gas-phase reaction Ta(OEt)5 → Ta(OH)(OEt)4 + C2H4 by transition-state theory on CCSD(T)//PBE0-D3(BJ) (remark: not checked against measurements) -> log10 of the high-pressure-limit rate constant in s⁻¹ at 200 °C -15.6, log10 of the high-pressure-limit rate constant in s⁻¹ at 300 °C -10.5, log10 of the high-pressure-limit rate constant in s⁻¹ at 400 °C -6.9
tetragonal (P42/nmc) Hf0.5Zr0.5O2, clamped to the polar phase's (111) plane at 0% biaxial strain, in its own lowest orientation, one quasi-random Hf16Zr16O64 cell by r²SCAN+rVV10 -> V per cation 33.31 Å3, in-plane film stress, averaged over the two in-plane directions (tensile > 0) 0.2 GPa
Σ27 (115)[1-10] symmetric tilt grain boundary in fcc Cu by PBEsol + Landauer transport (remark: the same calculation in r2SCAN missed its lab check; may depend on the cell's size; the boundary changed form in its last relaxation) -> RA 0.122 fΩ m², electron reflection coefficient R (mean) 12.1 %, Landauer conductance divided by cross-sectional area 0.9956 ×10¹⁵ S/m²
ALD surface step TiF2* + H* → TiF* + HF* on the Al-terminated γ-TiAl(110) slab by optB88-vdW//rev-vdW-DF2 (remark: the same calculation in rev-vdW-DF2 missed its lab check; the saddle is only one stage's, and another may be higher; DFT didn't follow the whole path) -> ΔE‡ from the separately adsorbed reactants 2.84 eV
RuAl in Pm-3m, (401) surface, unreconstructed, vicinal to Al-ended (100), lowest-energy edge termination in PBEsol at midway chemical potentials, whose least coordinated atom is Al with 6 neighbours, with 0.5 more Al atoms per period than the crystal and its terraces would have by DFT-PBEsol (remark: not checked against measurements) -> workfunction 3.7 eV
amorphous In-Zn-O with In:Zn = 1:2, In atom (bonded to 6 O at 2.13 to 2.40 Å), defect-free, melt-quenched sample 1 by r²SCAN with semicore states (remark: such values missed their lab check, which had only other elements; a learned potential made the glass; the sign means little, as η is near 1) -> ¹¹⁵In nuclear quadrupole coupling constant (C_Q) -163 MHz
a-SiO2 with an OH site density of 4.1 sites/nm², reaction O-H* + Ru(C6H6)(chd) → O-Ru(C6H6)(chd·H)* (Ru(C6H6)(chd) = (benzene)(1,3-cyclohexadiene)ruthenium), supercell area 1.45 nm², p_gas = 10 Pa by transition-state theory on HSE06-D3(BJ)//r²SCAN+rVV10 (remark: r2SCAN+rVV10 missed its lab check on sticking probabilities; a lower path may exist; one patch of a glass that a learned potential made; the product can fall back, so it assumes a further step that takes 1 s; the slab has a lower form) -> log10(r_net / s⁻¹) per site at 150 °C, competing reactions neglected -0.6, log10(r_net / s⁻¹) per site at 250 °C, competing reactions neglected -3.3, log10(r_net / s⁻¹) per site at 350 °C, competing reactions neglected -5.2, log10(r_net / s⁻¹) per site at 450 °C, competing reactions neglected -6.6
HfSiO4 in I41/amd, Ru_i by r²SCAN with HSE06 band edges (remark: a lower state may be missing; less sure for a partly filled d or f shell; the host's gap may be too narrow) -> (0/-2) CTL above the VBM 5.08 eV, (0/-2) CTL below the CBM 2.17 eV
amorphous indium gallium zinc oxide with an atomic ratio of In:Ga:Zn = 5:1:3, O atom (bonded to 3 In and 1 Zn; to 3 In without the defect; 2.53 Å from the defect) at interstitial H (charge -1; as H on metal; nearest metals In at 2.0 Å, In at 2.1 Å, In at 2.3 Å, Zn at 2.8 Å and Ga at 3.4 Å) by DFT-r2SCAN (remark: such values missed their lab check; a learned potential made the glass; usually not the lowest form at this charge; the sign means little, as η is near 1) -> ¹⁷O quadrupole coupling constant (C_Q) 3.36 MHz, EFG asymmetry parameter η 0.97
bare m-ZrO2(-111) surface, C atom (bonded to H and 2 C) of intact adsorbed hexafluoroacetylacetone (enol), adsorbed at an areal density of 0.75/nm² by PBEsol ΔSCF on r²SCAN+rVV10 geometries (remark: its lab check passed, but had no case like this; at best metastable, as a reacted form is lower) -> C 1s binding energy (referenced to the vacuum level of the adsorbate-free surface, calibrated to one measured line) 289.53 eV
W in Im-3m, (111) biaxial tension, equal in-plane strains, zero out-of-plane normal stress by DFT-r2SCAN (remark: past the first instability in r2SCAN) -> relative volume change at 24% biaxial strain 38.9 %
β-Ga2O3 in C2/m, Cl_O, +1 charged defects at 1 × 10²⁶ m⁻³, on the 3-coordinated O site linking two Ga-centered octahedra, ignoring scattering by free electrons and holes by r²SCAN + T-matrix and Boltzmann transport (remark: this method missed its lab check on dopants that give free carriers; the defect's scattering is probably a little low) -> mode-averaged phonon-defect scattering rate at ν = 1.5 THz 0.92 ns⁻¹, mode-averaged phonon-defect scattering rate at ν = 2 THz 4.4 ns⁻¹, mode-averaged phonon-defect scattering rate at ν = 3 THz 42 ns⁻¹, mode-averaged phonon-defect scattering rate at ν = 4 THz 55 ns⁻¹, mode-averaged phonon-defect scattering rate at ν = 6 THz 66 ns⁻¹
underdense amorphous InGaZnO4 of density 5.24 g/cm³, In atom (neighbours O at 2.10, 2.12, 2.20 and 2.33 Å; nearest metal Zn at 3.15 Å; 2.35 Å from the defect) with the most spin in its sphere at an O vacancy holding one H (charge 0; as H on metal; the missing O was bonded to 1 In, 1 Ga and 1 Zn; nearest metals Ga at 1.9 Å, Zn at 2.3 Å, In at 2.3 Å, Zn at 2.7 Å and In at 3.2 Å) by HSE06 on r²SCAN geometries (remark: not checked against measurements; a learned potential made the glass; it may ionize in a larger cell; this method's Ga and In couplings were 30 to 70% too small in two measured radicals; the isotropic part lacks core polarization; this form is never the stable one in HSE06) -> isotropic hyperfine parameter a for In-115 7227 MHz, principal ¹¹⁵In hyperfine coupling constant of least magnitude 7137 MHz, ¹¹⁵In hyperfine coupling tensor principal component (intermediate in magnitude) 7147 MHz, strongest principal hyperfine coupling to the indium-115 nucleus 7398 MHz
Mo substituting for Ta in amorphous Ta4N, unweighted average over sites by PBEsol on r²SCAN geometries (remark: not checked against measurements; a learned potential made the glass; some hops differ from the host atom's; sites were chosen for an easy hop of the host's atom) -> vacancy binding energy, E_b, with a neighbouring Ta vacancy (positive if attractive) -0.15 eV, E_a(vacancy hop) − E_a(Ta self-hop), from barrier difference minus vacancy binding 0.42 eV
SiI3N(CH3)2(ads) on TaSi2(10-12) with Si termination by detailed balance with unit sticking on rev-vdW-DF2 (remark: this method missed its lab check on binding energies) -> log10 of the desorption rate constant in s⁻¹ at 200 °C 9.4, log10 of the desorption rate constant in s⁻¹ at 300 °C 11.0, log10 of the desorption rate constant in s⁻¹ at 400 °C 12.1
N2H4 on Ru(0001) with 9.8 preadsorbed O atoms per nm², A = 1.02 nm² by RPBE//rev-vdW-DF2 (remark: the same calculation in rev-vdW-DF2 missed its lab check on clean surfaces) -> surface binding energy of the adsorbate, E_b (negative if bound) -0.92 eV, change in adsorption energy relative to the clean surface (positive = weaker binding) -0.14 eV
uncovered Ru(0001) vs. NH2/NH-terminated amorphous Si3N4 (4.3 and 4.3 per nm² respectively), initial uptake of bis(ethylcyclopentadienyl)ruthenium after the inhibitor methoxytrimethylsilane (100 Pa; a full layer wherever it stays), p_precursor = 10 Pa by transition-state theory on optB88-vdW//r²SCAN+rVV10 (no better than guessing on published processes) (remark: r2SCAN+rVV10 missed its lab check on sticking probabilities; first steps on ideal surfaces, not a film's selectivity; one patch of a glass that a learned potential made; the slab has a lower form; this approach missed its lab check on selectivity; uptake on Ru(0001) is rough; uptake on Si3N4 is rough) -> log10 of the Ru(0001)/Si3N4 uptake rate ratio at 150 °C 9.9, log10 of the Ru(0001)/Si3N4 uptake rate ratio at 250 °C 7.9, log10 of the Ru(0001)/Si3N4 uptake rate ratio at 350 °C 6.7
CuAl2 in I4/mcm, freestanding (101) thin film (t = 0.75 nm), 12 atomic planes, Al termination top and bottom, bulk-truncated d_12(Al–Cu) = 0.34 Å, 300 K, I ∥ [1-1-1] by PBEsol on rescaled r²SCAN geometries (remark: not checked against measurements) -> ballistic conductance divided by width (G_b/W) 6.46 G₀/nm, Sharvin conductance per unit area 0.667 ×10¹⁵ S/m², ballistic conductance per unit area relative to bulk 0.679, σ/σ_bulk in the constant relaxation time approximation with τ = τ_bulk 0.494
amorphous indium gallium zinc oxide with an atomic ratio of In:Ga:Zn = 1:3:6, In atom (neighbours O at 2.06, 2.08, 2.08, 2.18 and 2.22 Å; nearest metal Zn at 2.94 Å; 6.5 Å from the defect) at an O vacancy holding one H (charge 0; as H on metal; the missing O was bonded to 1 In and 2 Zn; nearest metals Zn at 1.8 Å, In at 2.2 Å, Zn at 2.5 Å, Zn at 2.8 Å and Zn at 3.0 Å) by DFT-r2SCAN (remark: not checked against measurements; a learned potential made the glass; it may ionize in a larger cell; this method's Ga and In couplings were 30 to 70% too small in two measured radicals; the isotropic part lacks core polarization; this form is never the stable one in HSE06) -> isotropic hyperfine parameter a for In-115 118 MHz, principal ¹¹⁵In hyperfine coupling constant of least magnitude 118 MHz, ¹¹⁵In hyperfine coupling tensor principal component (intermediate in magnitude) 118 MHz, strongest principal hyperfine coupling to the indium-115 nucleus 120 MHz
the gas-phase reaction GaMe2(NHEt) → GaHMe2 + HN=CHMe by PBE0-D3(BJ) (remark: not checked against measurements) -> enthalpy of reaction at 298 K 145.8 kJ mol⁻¹, reaction entropy ΔS_r (298 K, 1 bar) 160 J/(mol K)
Ta3B2 in P4/mbm by rev-vdW-DF2 -> nearest-neighbor B-B distance 1.893 angstrom, minimum B-Ta distance 2.451 angstrom, nearest-neighbor Ta-Ta distance 2.808 angstrom
amorphous HfO2 with 6.7 F per nm², reaction HfI3* + F* → Hf vacancy + HfFI3(g) at a top Hf atom (originally bonded to 5 F and 1 O), 1.19 nm² cell by rev-vdW-DF2//r²SCAN+rVV10 (remark: not checked against measurements; a state may be metastable; one patch of a glass that a learned potential made; the surface is metastable, as it has a lower form) -> energy required for desorption of the etch product 3.18 eV
gas-phase ion-pair formation e⁻ + TaCl2(OEt) → TaCl(OEt)⁺ + Cl⁻ + e⁻ by ωB97M-V//ωB97X-D3(BJ) (remark: not checked against measurements; spin-contaminated; a ground state's spin is unsure) -> thermodynamic threshold (T = 0 K) 8.33 eV
gas-phase ion-pair formation e⁻ + AlH2(NMe3) → AlH(NMe3)⁺ + H⁻ + e⁻ by B2GP-PLYP-D3(BJ)//ωB97X-D3(BJ) (remark: not checked against measurements) -> thermodynamic threshold (T = 0 K) 8.09 eV